Relaxed structures from a DFT study of AlMeCl2 adsorbed on Si(111), with one H on each top Si atom

They can include metastable forms and reference structures, such as a clean host or a free molecule. Learned potentials proposed many of the starting structures, and made any amorphous part.

A slab (AlCCl2H21Si54), relaxed in r2SCAN+rVV10 with the first 27 atoms held:
79
Lattice="11.531 0 0 -5.7655 9.9862 0 0 0 31" pbc="T T F"
H 1.922 1.11 5
H 5.766 1.11 5
H 9.609 1.11 5
H 0 4.438 5
H 3.844 4.438 5
H 7.687 4.438 5
H -1.922 7.767 5
H 1.922 7.767 5
H 5.766 7.767 5
Si 1.922 1.11 6.496
Si 5.766 1.11 6.496
Si 9.609 1.11 6.496
Si 0 4.438 6.496
Si 3.844 4.438 6.496
Si 7.687 4.438 6.496
Si -1.922 7.767 6.496
Si 1.922 7.767 6.496
Si 5.766 7.767 6.496
Si 0 0 7.28
Si 3.844 0 7.28
Si 7.687 0 7.28
Si -1.922 3.329 7.28
Si 1.922 3.329 7.28
Si 5.766 3.329 7.28
Si -3.844 6.657 7.28
Si 0 6.657 7.28
Si 3.844 6.657 7.28
Si -1.919 3.328 9.624
Si 1.919 3.329 9.624
Si 5.766 3.33 9.63
Si -3.844 6.659 9.629
Si 0 6.66 9.629
Si 3.844 6.659 9.629
Si -1.922 9.983 9.633
Si 1.922 9.983 9.633
Si 5.766 9.983 9.63
Si 0.001 2.217 10.408
Si 3.841 2.219 10.409
Si 7.69 2.219 10.411
Si -1.921 5.546 10.406
Si 1.922 5.547 10.408
Si 5.766 5.549 10.418
Si -3.844 8.876 10.425
Si 0.001 8.877 10.432
Si 3.845 8.876 10.425
Si 0.001 2.219 12.754
Si 3.817 2.231 12.761
Si 7.713 2.229 12.765
Si -1.916 5.544 12.751
Si 1.918 5.546 12.754
Si 5.766 5.551 12.769
Si 0 8.85 12.796
Si -3.842 8.874 12.779
Si 3.844 8.874 12.78
Si 5.764 1.12 13.439
Si 1.91 1.107 13.539
Si 9.623 1.107 13.54
Si 0.001 4.434 13.523
Si 3.841 4.447 13.526
Si 7.693 4.447 13.525
Si -1.931 7.748 13.545
Si 1.934 7.751 13.548
Si 5.767 7.766 13.542
H 1.897 1.135 15.031
H 9.642 1.134 15.031
H 5.758 1.208 14.963
H 0 4.436 15.017
H 3.826 4.448 15.019
H 7.712 4.45 15.019
H -1.933 7.697 15.034
H 1.935 7.705 15.037
H 5.767 7.759 15.037
Al 5.748 1.059 16.87
H 6.538 3.484 16.893
H 4.772 3.406 17.007
Cl -1.779 9.887 17.003
Cl 1.79 9.961 17.005
C 5.702 2.933 17.328
H 5.768 3.045 18.414

A slab (AlCCl2H21Si54), relaxed in r2SCAN+rVV10 with the first 27 atoms held:
79
Lattice="11.531 0 0 -5.7655 9.9862 0 0 0 31" pbc="T T F"
H 1.922 1.11 5
H 5.766 1.11 5
H 9.609 1.11 5
H 0 4.438 5
H 3.844 4.438 5
H 7.687 4.438 5
H -1.922 7.767 5
H 1.922 7.767 5
H 5.766 7.767 5
Si 1.922 1.11 6.496
Si 5.766 1.11 6.496
Si 9.609 1.11 6.496
Si 0 4.438 6.496
Si 3.844 4.438 6.496
Si 7.687 4.438 6.496
Si -1.922 7.767 6.496
Si 1.922 7.767 6.496
Si 5.766 7.767 6.496
Si 0 0 7.28
Si 3.844 0 7.28
Si 7.687 0 7.28
Si -1.922 3.329 7.28
Si 1.922 3.329 7.28
Si 5.766 3.329 7.28
Si -3.844 6.657 7.28
Si 0 6.657 7.28
Si 3.844 6.657 7.28
Si 0 0.001 9.624
Si 7.685 0.001 9.633
Si 1.923 3.324 9.624
Si 5.768 3.328 9.629
Si 9.607 3.329 9.63
Si -3.842 6.655 9.629
Si -0.003 6.657 9.632
Si 3.846 6.656 9.63
Si -1.919 9.984 9.629
Si 0 2.22 10.408
Si 3.845 2.218 10.411
Si 7.688 2.218 10.425
Si -1.922 5.546 10.425
Si 1.922 5.543 10.406
Si 5.768 5.546 10.418
Si -3.845 8.877 10.404
Si 0.001 8.874 10.429
Si 3.845 8.877 10.414
Si -3.844 8.882 12.748
Si 0.002 2.219 12.754
Si 3.844 2.213 12.758
Si 7.688 2.217 12.779
Si -1.923 5.548 12.778
Si 1.921 5.515 12.758
Si 5.771 5.545 12.77
Si -0.023 8.886 12.793
Si 3.865 8.891 12.769
Si 1.929 7.755 13.437
Si 1.921 1.109 13.523
Si 9.617 1.121 13.54
Si -0.005 4.428 13.539
Si 3.853 4.428 13.527
Si 7.689 4.436 13.542
Si -1.944 7.765 13.542
Si 5.778 7.765 13.526
Si 5.763 1.12 13.55
H 1.92 1.104 15.018
H 5.733 1.136 15.041
H 9.652 1.128 15.031
H 0.014 4.407 15.03
H 3.845 4.419 15.02
H 7.684 4.439 15.036
H 1.983 7.697 14.96
H -1.992 7.79 15.03
H 5.795 7.783 15.02
H 4.29 6.894 16.684
Al 1.882 7.726 16.868
Cl -0.056 6.901 17.021
Cl 1.981 9.83 17.024
H 3.205 5.572 17.143
C 3.418 6.633 17.287
H 3.697 6.776 18.335
